{"formula": "Sc3Ru2Pt", "sg": "P-3m1", "case": "neutral ruthenium antisite on the scandium site (next to 4 Pt and 4 Ru), 36-atom cell, μi = μi(pure element)", "xc": "HSE06", "remark": "doubtful: it includes the strain energy of another functional's geometry", "energy of formation [eV]": 3.37}
{"formula": "CdZn6O7", "sg": "Imm2", "case": "neutral oxygen vacancy (site 4 of 4), 28-atom cell, μi = μi(pure element)", "xc": "MACE-MPA-0+D3(BJ) (machine-learned potential)", "energy of formation [eV]": 3.29}
{"formula": "MgCd3Zn2Se6", "sg": "P3m1", "case": "neutral selenium vacancy (site 3 of 6), 48-atom cell, μi = μi(pure element)", "xc": "r2SCAN+D3(BJ)-ATM+SOC", "remark": "doubtful: it includes the strain energy of another functional's geometry", "energy of formation [eV]": 3.23}
{"formula": "RhPd2Cu5", "sg": "I4/mmm", "case": "neutral palladium vacancy, 32-atom cell, μi = μi(pure element)", "xc": "PBEsol", "energy of formation [eV]": 1.51}
{"formula": "CsRbH2", "sg": "P4/mmm", "case": "neutral Rb-on-Cs antisite, 32-atom cell, from the pure elements", "xc": "MACE-MPA-0 (machine-learned potential)", "energy of formation [eV]": 0.07}
{"formula": "Ti3CN2", "sg": "P4/nmm", "case": "neutral N vacancy (site 2 of 2), 48-atom cell, from the pure elements", "xc": "PBEsol", "energy of formation [eV]": 2.86}
{"formula": "Bi2S3", "sg": "P-1", "case": "neutral bismuth vacancy (site 3 of 3), 30-atom supercell, S-rich conditions", "xc": "r2SCAN+D4", "energy of formation [eV]": 1.85}
{"formula": "YbPb", "sg": "P4/mmm", "case": "neutral ytterbium vacancy, 32-atom supercell, Pb-rich conditions", "xc": "r2SCAN", "remark": "doubtful", "energy of formation [eV]": 0.16}
{"formula": "Ga4As3Sb", "sg": "I-42m", "case": "neutral gallium vacancy, 40-atom cell, μi = μi(pure element)", "xc": "optB88-vdW", "remark": "doubtful: it includes the strain energy of another functional's geometry", "energy of formation [eV]": 2.19}
{"formula": "TaNiP", "sg": "Pnma", "case": "neutral tantalum vacancy, 24-atom cell, μi = μi(pure element)", "xc": "r2SCAN", "energy of formation [eV]": 1.28}
{"formula": "SnPt3Se8", "sg": "C2/m", "case": "neutral selenium vacancy (site 3 of 4), 24-atom cell, μi = μi(pure element)", "xc": "vdW-DF-cx", "remark": "doubtful: it includes the strain energy of another functional's geometry", "energy of formation [eV]": 2.28}
{"formula": "Pd2SnSe3", "sg": "P-3", "case": "neutral palladium vacancy (next to 4 Se and 2 Sn), 36-atom cell, μi = μi(pure element)", "xc": "PBEsol", "energy of formation [eV]": 1.05}
{"formula": "Pb2SeTe", "sg": "P4/nmm", "case": "neutral tellurium antisite on the selenium site, 32-atom cell, μi = μi(pure element)", "xc": "r2SCAN", "energy of formation [eV]": 0.30}
{"formula": "Zr6ZnSb2", "sg": "P31m", "case": "neutral zirconium vacancy (11-fold site), 27-atom cell, μi = μi(pure element)", "xc": "HSE06", "remark": "doubtful: it includes the strain energy of another functional's geometry", "energy of formation [eV]": 3.50}
{"formula": "TaW2CN2", "sg": "P3m1", "case": "neutral tungsten vacancy (next to 6 N), 24-atom cell, μi = μi(pure element)", "xc": "WC", "remark": "doubtful: it includes the strain energy of another functional's geometry", "energy of formation [eV]": 0.69}
{"formula": "CsScHgF6", "sg": "P312", "case": "neutral Cs interstitial, 27-atom cell, from the pure elements", "xc": "r2SCAN", "energy of formation [eV]": -2.33}
{"formula": "InGa7As2Sb6", "sg": "P1", "case": "neutral gallium vacancy (site 6 of 7), 32-atom cell, μi = μi(pure element)", "xc": "r2SCAN+SOC", "remark": "doubtful: it includes the strain energy of another functional's geometry", "energy of formation [eV]": 2.67}
{"formula": "Hf2ZrS2Se4", "case": "neutral sulfur antisite on the selenium site (next to 2 Hf and 1 Zr) in a sheet, 27-atom cell, μi = μi(pure element)", "xc": "r2SCAN+SOC", "remark": "doubtful: it includes the strain energy of another functional's geometry", "energy of formation [eV]": -0.38}
{"formula": "A-site-ordered perovskite LaFe4Cu3O12", "case": "neutral lanthanum antisite on the copper site, 40-atom cell, μi = μi(pure element)", "xc": "r2SCAN", "remark": "doubtful", "energy of formation [eV]": -5.68}
{"formula": "TiTaMo4", "sg": "Cmmm", "case": "neutral Mo vacancy (site 2 of 2), 36-atom cell, from the pure elements", "xc": "PBEsol", "energy of formation [eV]": 3.85}
{"formula": "Ta3TiC3Si", "sg": "Cm", "case": "neutral titanium antisite on the tantalum site (site 3 of 3), 24-atom cell, μi = μi(pure element)", "xc": "OFR2", "remark": "doubtful: it includes the strain energy of another functional's geometry", "energy of formation [eV]": -0.58}
{"formula": "Ba2PdAu3Zn4", "sg": "P-4m2", "case": "neutral gold vacancy (4-fold site), 30-atom cell, μi = μi(pure element)", "xc": "r2SCAN", "energy of formation [eV]": 1.17}
{"formula": "Cd8Se5Te3", "sg": "Pm", "case": "neutral cadmium vacancy (site 4 of 8), 32-atom cell, μi = μi(pure element)", "xc": "vdW-DF3-opt2", "remark": "doubtful: it includes the strain energy of another functional's geometry", "energy of formation [eV]": 2.58}
{"formula": "Nb4VC2N3", "sg": "Amm2", "case": "neutral niobium vacancy (site 2 of 4), 50-atom cell, μi = μi(pure element)", "xc": "r2SCAN", "energy of formation [eV]": 3.04}